DFT results

At the LDA level, the (101) Ru$_{4}$FeGa$_{5}$ surface (P4/mmm) (d$_{slab}$ = 11.7 Å) shows a density of states within about 0.2 eV of the Fermi level of 0.854 states/eV per atom, a spin polarisation near the Fermi level of -7.78 % and a largest spin moment on one atom of 1.972 μB.

At the HSE06 level, IrCo$_{5}$ (P$\bar{6}$2m) (remark: doubtful: the run may have ended in a false, metastable or unconverged electronic or spin state) shows a density of states within about 0.2 eV of the Fermi level of 0.341 states/eV per atom and a spin polarisation near the Fermi level of -40.16 %.

According to PBEsol, the (101) surface of Ti5In4Ga (P4/mmm) (11.6 Å film) has a density of states within about 0.2 eV of the Fermi level of 0.939 states/eV per atom.

At the optB86b-vdW level, dimanganese boride (I4/mcm) shows a density of states within about 0.2 eV of the Fermi level of 0.838 states/eV per atom.

At the HSE06 level, the (11$\bar{2}$0) WCo surface (R$\bar{3}$m) (d$_{slab}$ = 5.4 Å) shows a density of states within about 0.2 eV of the Fermi level of 0.418 states/eV per atom, a spin polarisation near the Fermi level of -22.99 % and a largest spin moment on one atom of 1.949 μB.

According to r²SCAN, the (11$\bar{2}$0) PtPd$_{2}$Te$_{3}$Se$_{3}$ surface (P3m1) (d$_{slab}$ = 5.9 Å) has a density of states within about 0.2 eV of the Fermi level of 0.319 states/eV per atom.

According to LDA, the (010) RhPtGe$_{2}$ surface (Pmn2$_{1}$) (d$_{slab}$ = 11.1 Å) has a density of states within about 0.2 eV of the Fermi level of 0.559 states/eV per atom.

According to r2SCAN+rVV10, the (110) surface of TaWCr2 (Fm-3m) (4.3 Å film) has a density of states within about 0.2 eV of the Fermi level of 1.180 states/eV per atom.

According to PBEsol+SOC, the (001) MnPd$_{4}$ surface (I4/m) (d$_{slab}$ = 5.9 Å) (remark: not the ground state) has a density of states within about 0.2 eV of the Fermi level of 1.054 states/eV per atom, a largest spin moment on one atom of 4.016 μB and a largest orbital moment on one atom, in size of 0.028 μB.

At the r²SCAN level, the (101) Fe$_{5}$PtPd$_{4}$ surface (P4/mmm) (d$_{slab}$ = 10.6 Å) shows a density of states within about 0.2 eV of the Fermi level of 0.596 states/eV per atom, a spin polarisation near the Fermi level of -56.42 % and a largest spin moment on one atom of 3.416 μB.

At the GAM level, the (110) VMo$_{2}$ surface (Cmcm) (d$_{slab}$ = 12.0 Å) shows a density of states within about 0.2 eV of the Fermi level of 0.902 states/eV per atom.

At the rMS-RPBEl level, the (001) YZr$_{2}$Ga surface (Cmcm) (d$_{slab}$ = 8.3 Å) shows a density of states within about 0.2 eV of the Fermi level of 1.138 states/eV per atom.

At the WC level, a slab model of the (001) surface of Sc$_{6}$Ag$_{5}$Sn (film thickness ~7 Å, {110}-oriented with respect to the parent cubic axes, Cd in place of the outermost Ag) shows a density of states within about 0.2 eV of the Fermi level of 1.219 states/eV per atom.

At the r2SCAN+rVV10 level, the (110) MgSc$_{2}$Ni surface (P4/mmm) (d$_{slab}$ = 4.5 Å) shows a density of states within about 0.2 eV of the Fermi level of 0.953 states/eV per atom.

At the HISS level, MgZr$_{2}$Ti (P4/mmm) shows a density of states within about 0.2 eV of the Fermi level of 0.589 states/eV per atom.

According to HSE06, the (110) FeCuO surface (P4/nmm) (d$_{slab}$ = 8.0 Å) (remark: not the ground state) has a density of states within about 0.2 eV of the Fermi level of 0.098 states/eV per atom, a spin polarisation near the Fermi level of 33.92 % and a largest spin moment on one atom of 3.723 μB.